Computed values

PBE0 predicts that Sr24Ca7MgO32 in R3m has a formation energy of -2.79 eV/atom.
r2SCAN+rVV10 predicts that AgOsPr4 in F-43m, no. 216 has a formation energy of -0.12 eV/atom.
HSE06+D3 gives Sb10Se3 in R-3m, no. 166 a formation energy of -0.09 eV/atom.
r2SCAN+rVV10 gives Mo3Ni3N in Fd-3m a formation energy of -0.22 eV/atom.
DFT-r2SCAN predicts that Al8Li31K8O32 in P1, no. 1 has a formation energy of -2.29 eV/atom.
DFT-HSE06 predicts that YLaTe3 in Fddd, no. 70 has a formation energy of -1.73 eV/atom.
r2SCAN+rVV10 predicts that InAsSe in C2/m, no. 12 has a formation energy of -0.39 eV/atom.
DFT-r2SCAN gives SnZr2C MAX phase a formation energy of -0.88 eV/atom.
r2SCAN+rVV10 predicts that CdTmCsTe3 in Cmcm, no. 63 has a formation energy of -1.27 eV/atom.
DFT-r2SCAN gives AuLaBaS3 in Pnma, no. 62 a formation energy of -1.84 eV/atom.
DFT-r2SCAN gives Nb6IrAu in Pm-3 a formation energy of -0.31 eV/atom.
DFT-r2SCAN predicts that ZnNi2Dy2 in Cmmm, no. 65 has a formation energy of -0.44 eV/atom.